lithium- and vanadium-codoped wurtzite AlN, with 16.7% and 16.7% of cation sites occupied, respectively, zero external stress, random alloy modelled by one Al32Li8V8N48 SQS by HSE06 (remark: the same calculation in r2SCAN+rVV10 missed its lab check; only r2SCAN+rVV10 found the lowest electronic state) → kt² 18.6 %
wurtzite CoO(0001) with 5.7 bridging OH per nm² (a model of native cobalt oxide), reaction MoOF4 → MoOF3* + F*, 1.40 nm² surface unit cell by optB88-vdW//r²SCAN+rVV10 (remark: r2SCAN+rVV10 missed its lab check on barriers; a higher saddle may lie on the way; other bonds change too; this method nearly closes the oxide's gap) → transition-state energy referenced to the reactants at infinite separation -2.08 eV
cubic CoSi in P213, palladium substitutional on silicon (Pd_Si) by PBEsol (remark: not checked against measurements; it's magnetic in only some functionals) → formation energy above that of the most favorable Pd site, at the Co-rich extreme where the formation energy of a native defect falls to zero 0.00 eV, formation energy above that of the most favorable Pd site, at the Si-rich extreme where the formation energy of a native defect falls to zero 3.48 eV, formation energy relative to the most stable Pd site, at the midpoint of the chemical potential range 1.44 eV
Nb, substitutional palladium (Pd_Nb) by r2SCAN (remark: the same calculation in PBEsol missed its lab check) → trace of the relaxation volume tensor -4.1 Å³, rate of change of formation energy with (110) in-plane biaxial tensile strain 21 meV/%, strain coefficient of the formation energy for uniaxial stress along [100], tension positive 13 meV/%
Ru(0001), with a quarter layer of O in hcp hollows (2×2), C atom (bonded to H, C and N; C-C 1.36 Å, C-N 1.37 Å) of intact adsorbed imidazole, coverage 0.99 per nm² by RPBE ΔSCF on r²SCAN+rVV10 geometries (remark: not checked against measurements; the hole is probably overscreened in this small cell) → core-level C 1s binding-energy shift (relative to C bonded to H, C and N in gaseous imidazole, 1.37 and 1.37 Å from its heavy neighbours, after adding the adsorbate-free surface's work function) -0.36 eV
clean (100) surface of Si0.5Ge0.5 with p(2×2) ordering of buckled dimers, reaction PH2(tBu) → PH2* + tBu* (PH2(tBu) = (tert-butyl)phosphine), 1.22 nm² surface unit cell by r²SCAN+rVV10 (remark: one random arrangement of the alloy) → d_TS(P–Ge) of the bond formed in the reaction 2.47 angstrom, d_TS(C–Si) of the bond formed in the reaction 2.81 angstrom, d_TS(P–C) of the bond cleaved in the reaction 2.80 angstrom, lower bound on the imaginary frequency of the transition state 187 1/cm
OH/H-terminated Si(100)-(2×1) (one of each per dimer, all OH on the same side of the dimer row), N atom (in C8H25N4Zr; bonded to 2 C and Zr; one of 3 alike) of reacted Zr(NMe2)4 (turned into C8H25N4Zr (with H from the slab, on O)), adsorbed at an areal density of 0.85/nm² by HSE06 ΔSCF on r²SCAN+rVV10 geometries (remark: not checked against measurements; other products may be lower) → N 1s core-level shift relative to N bonded to 2 C and Zr in gas-phase Zr(NMe2)4 -0.46 eV
C2H6 adsorbed on Si-terminated PtSi(011) (axes b < a < c) by detailed balance with unit sticking on optB88-vdW//rev-vdW-DF2 (remark: the same calculation in rev-vdW-DF2 missed its lab check on binding energies) → log10 k_des (s⁻¹) at 200 °C 11.0, log10 k_des (s⁻¹) at 300 °C 11.3, log10 k_des (s⁻¹) at 400 °C 11.6